At the transition-state theory on PBEsol with r2SCAN+rVV10's prefactor level, an isolated Cu adatom at the B-type step (triangular microfacet) on Mg(0001) (remark: the same calculation in r2SCAN+rVV10 missed its lab check on barriers; the adatom is metastable, as it's lower once it enters or rearranges the surface) shows a rate constant k(25 °C) per path for hops along the step's lower edge of 8.9e+07 s⁻¹, a rate constant k(100 °C) per path for hops along the step's lower edge of 6.8e+08 s⁻¹, a rate constant k(250 °C) per path for hops along the step's lower edge of 6.9e+09 s⁻¹ and a rate constant k(400 °C) per path for hops along the step's lower edge of 2.5e+10 s⁻¹.
According to transition-state theory on RPBE with PBEsol's prefactor, an isolated Pt adatom at the A step of stepped Zr(0001) (square microfacet) (remark: the same calculation in r2SCAN+rVV10 missed its lab check on barriers; the program warned about an electronic state; the slab's magnetism may be an artefact) has a rate constant k(25 °C) per path for hops along the step's lower edge of 2800 s⁻¹, a rate constant k(100 °C) per path for hops along the step's lower edge of 180000 s⁻¹, a rate constant k(250 °C) per path for hops along the step's lower edge of 1.9e+07 s⁻¹ and a rate constant k(400 °C) per path for hops along the step's lower edge of 2.6e+08 s⁻¹.
At the transition-state theory on PBEsol level, an isolated Au adatom at the B-type step (triangular microfacet) on Rh(111) (remark: the same calculation in r2SCAN+rVV10 missed its lab check on barriers) shows a rate constant k(25 °C) per path for hops along the step's lower edge of 170 s⁻¹, a rate constant k(100 °C) per path for hops along the step's lower edge of 17000 s⁻¹, a rate constant k(250 °C) per path for hops along the step's lower edge of 3.3e+06 s⁻¹ and a rate constant k(400 °C) per path for hops along the step's lower edge of 6.1e+07 s⁻¹.
At the transition-state theory on RPBE with r2SCAN+rVV10's prefactor level, an isolated Sb adatom at the B-type step (triangular microfacet) on Au(111) (remark: the same calculation in r2SCAN+rVV10 missed its lab check on barriers) shows a rate constant k(25 °C) per path for hops along the step's lower edge of 3.5e+06 s⁻¹, a rate constant k(100 °C) per path for hops along the step's lower edge of 4.7e+07 s⁻¹, a rate constant k(250 °C) per path for hops along the step's lower edge of 9.1e+08 s⁻¹ and a rate constant k(400 °C) per path for hops along the step's lower edge of 4.7e+09 s⁻¹.
According to transition-state theory on RPBE with r2SCAN+rVV10's prefactor, Mg adatom at a close-packed Ag(100) step (remark: the same calculation in r2SCAN+rVV10 missed its lab check on barriers) has a rate constant k(25 °C) per path for hops along the step's lower edge of 5e+08 s⁻¹, a rate constant k(100 °C) per path for hops along the step's lower edge of 3.1e+09 s⁻¹, a rate constant k(250 °C) per path for hops along the step's lower edge of 2.4e+10 s⁻¹ and a rate constant k(400 °C) per path for hops along the step's lower edge of 7.6e+10 s⁻¹.
According to transition-state theory on r2SCAN+rVV10, a single Pt adatom at an A step (with a square microfacet) of Zn(0001) (remark: this method missed its lab check on barriers; the adatom is metastable, as it's lower once it enters or rearranges the surface; probably depends on the cell's size; the prefactor is assumed, and may be tenfold off; only a scale, as the barrier is under 3 kT) has a rate constant k(400 °C) per path for hops along the step's lower edge of 1.3e+12 s⁻¹.
At the transition-state theory on PBEsol level, an isolated Al adatom at the B-type step (triangular microfacet) on Hf(0001) (remark: the same calculation in r2SCAN+rVV10 missed its lab check on barriers) shows a rate constant k(25 °C) per path for hops along the step's lower edge of 1.5e+06 s⁻¹, a rate constant k(100 °C) per path for hops along the step's lower edge of 3e+07 s⁻¹, a rate constant k(250 °C) per path for hops along the step's lower edge of 8.6e+08 s⁻¹ and a rate constant k(400 °C) per path for hops along the step's lower edge of 5.6e+09 s⁻¹.